First-principles data

Within transition-state theory on RPBE//r2SCAN+rVV10, the reaction H2O(g) → OH* + H* (dissociative adsorption) at neighbouring atoms of two dimers in one row (bare Si and bare Si) on 2×1 reconstruction of the clean Si(001) surface (slab model with a 2.36 nm² lateral cell) (remark: r2SCAN+rVV10 missed its lab check on barriers; the path was followed in a higher electronic state) is found to have a log10 of the rate of crossing the barrier in s⁻¹ (from the gas at 1 Torr, per free site, 600 °C) of 2.8, a log10 of the rate of crossing the barrier in s⁻¹ (from the gas at 1 Torr, per free site, 800 °C) of 2.7, a log10 of the rate of crossing the barrier in s⁻¹ (from the gas at 1 Torr, per free site, 1000 °C) of 2.7, a log10 of the rate constant of crossing the barrier in s⁻¹ (from the adsorbed state, 400 °C) of 10.9, a log10 of the rate constant of crossing the barrier in s⁻¹ (from the adsorbed state, 600 °C) of 11.2 and a log10 of the rate constant of crossing the barrier in s⁻¹ (from the adsorbed state, 800 °C) of 11.5.
A Ga atom (neighbours O at 1.86, 1.93, 1.96 and 2.06 Å; H at 1.76 and 2.15 Å; nearest metal Zn at 2.86 Å; 1.76 Å from the defect) at an O vacancy holding two H (charge 0; as two H on metals; the missing O was bonded to 2 In and 1 Ga; nearest metals In at 1.8 Å, Ga at 1.8 Å, In at 2.3 Å, Ga at 3.1 Å and Ga at 3.2 Å) in amorphous In-Ga-Zn oxide (In:Ga:Zn = 1:3:2) was studied in DFT-r2SCAN (remark: such values missed their lab check; a learned potential made the glass), where its quadrupole coupling C_Q of ⁷¹Ga equals -8.0 MHz and its field-gradient asymmetry η equals 0.53.
Within PBE0-D3(BJ), gaseous SnH3 is found to have a dipole moment of 0.27 D, a HOMO energy of -6.13 eV, a computed HOMO-LUMO gap of 3.09 eV, a zero-point energy of 46.1 kJ/mol, a standard entropy at 298 K of 240 J/(mol K) and a harmonic wavenumber of the strongest infrared band of 1907 cm-1.
The Si_N defect in ordered Sc0.125Al0.875N (#8) (ordered alloy, Wyckoff position 2a, coordinated by 4 Al at an average distance of 1.94 Å, chemical potentials referenced to the elemental phases) was studied in DFT-HSE06 (remark: not checked against measurements), where its formation energy with Fermi level in mid gap equals 7.16 eV, its most stable charge with Fermi level in mid gap equals 0.00 e, its formation energy with Fermi level at valence band top (charge +1) equals 5.03 eV, its formation energy with Fermi level at valence band top (charge 0) equals 7.16 eV and its formation energy with Fermi level at valence band top (charge -1) equals 9.90 eV.
adsorbed AlCl3 on amorphous HfO2 at an OH coverage of 6.7 groups per nm² (adsorbed without dissociation, 0.84/nm²) was studied in r2SCAN+rVV10 (remark: not checked against measurements; one small patch, and a learned potential made the glass; counts from the monomer, though the vapour can be largely dimers; a bond of the surface opens), where its adsorption energy (negative if bound) equals -2.95 eV.
Within HSE06 on r2SCAN geometries, mode I cleavage on (110) in barium fluoride (BaF2) (#225) (cubic fluorite lattice, fracture between atomic layers initially separated by 2.19 Å, both terminating layers containing barium and fluorine) (remark: not checked against measurements) is found to have a relaxed work of separation (both faces together, in the 1×1 cell) of 0.882 J/m².
Within ωB97M-V/SMD//B3LYP-D4 with no outer waters, [Fe(C2H3O2)(OH)(H2O)4]⁺ dissolved in water (octahedral, sextet, ligand bound by 1 carboxyl O; ligand, in any protonation state: acetate) is found to have a Wiberg bond order from Fe to the ligand's carboxyl O of 0.26, a Wiberg bond order from Fe to hydroxide of 0.65, a lowest Wiberg bond order from Fe to water of 0.19 and a highest Wiberg bond order from Fe to water of 0.24.
Within ωB97X-D3(BJ), gaseous InHF⁺ (singlet, cation of: fluorohydridoindium) is found to have a harmonic wavenumber (mode 1 of 4 in ascending order) of 463 cm-1, a harmonic wavenumber (mode 2 of 4 in ascending order) of 468 cm-1, a harmonic wavenumber (mode 3 of 4 in ascending order) of 719 cm-1 and a harmonic wavenumber (mode 4 of 4 in ascending order) of 2091 cm-1.
Within ωB97M-V//ωB97X-D3(BJ), the gas-phase dissociation BaF⁻ → Ba + F⁻ (remark: not checked against measurements) is found to have a dissociation energy at 0 K of 3.32 eV.
The reaction MoOCl4 → MoCl4* + O* on clean (0001) surface of cobalt (0.84 nm² of surface per supercell) was studied in rev-vdW-DF2//r2SCAN+rVV10 (remark: r2SCAN+rVV10 missed its lab check on barriers; other bonds change too; the adsorbed molecule has a nearly broken bond; the path was followed in a higher electronic state), where its activation barrier (from the adsorbed state) equals 0.65 eV.
Within r2SCAN+rVV10, initially bare Cu(110), after adsorbing 1.4 H per nm² (0.72 nm² cell) is found to have a mean Bader charge (added H bonded to 3 Cu) of -0.30 e and a mean H-Cu bond length (added H bonded to 3 Cu) of 1.735 Å.
the gas-phase dissociation SiMe(NMe2)2 → Si(NMe2)2 + CH3 was studied in B2GP-PLYP-D3(BJ)//ωB97X-D3(BJ) (remark: not checked against measurements), where its bond dissociation energy at 0 K equals 1.71 eV.
Within scalar-relativistic PBE0, a pair of neutral W and Pb atoms in vacuum (CM-frame energies, classical scattering off the repulsive wall of the lowest electronic state found) (remark: not checked against measurements) is found to have a momentum-transfer cross section (at 100 eV) of 6.01 Å², a momentum-transfer cross section (at 300 eV) of 3.92 Å², a momentum-transfer cross section (at 1000 eV) of 2.30 Å² and a momentum-transfer cross section (at 3000 eV) of 1.34 Å².
The reaction [C4H9S]* + MoO2Cl2 → Cl* + [C4H9S]MoO2Cl at a full inhibitor layer of butanethiol (bound by BuSH + OH* → C4H9S* + H2O; 5.2 per nm²), less one molecule per cell, on amorphous InGaZnO4 with 6.9 OH per nm² (1.16 nm² cell) was studied in r2SCAN+rVV10 (remark: not checked against measurements; an unconfirmed saddle; one patch of a glass that a learned potential made; the slab has a lower form), where its transition-state energy (relative to the separated reactants) equals -0.51 eV and its activation barrier (from the adsorbed state) equals 0.20 eV.
NH3* + Br* → NH2* + HBr* over Mo(110) at an Br precoverage of 3.6 per nm² (slab area 1.12 × 10⁻¹⁴ cm² per cell) was studied in harmonic transition-state theory on optB88-vdW//rev-vdW-DF2 (remark: the same calculation in rev-vdW-DF2 missed its lab check on clean surfaces' barriers), where its log10 of the forward rate constant in s⁻¹ (200 °C, per site at unit coverages) equals -5.6, its log10 of the forward rate constant in s⁻¹ (300 °C, per site at unit coverages) equals -2.4, its log10 of the forward rate constant in s⁻¹ (400 °C, per site at unit coverages) equals -0.2 and its log10 of the backward rate constant in s⁻¹ (300 °C, per site at unit coverages) equals 10.0.
an adlayer of atomic O on Al-terminated Al3Ti(110) (1.4 nm² cell) was studied in rev-vdW-DF2 (remark: not checked against measurements), where its mean formation energy per adsorbate (0.7 per nm², against O2(g)) equals -4.27 eV.